Computed values

[SevenNet-l3i5 (machine-learned potential)] ordered MgSn0.5Ge0.5S3 (#146): lowest optical phonon at the zone centre (negative if imaginary) = 79.22 cm⁻¹
[DFT (LDA)] tantalum disulfide (TaS2) (#166): lowest optical phonon at the zone centre (negative if imaginary) = 229.3 cm⁻¹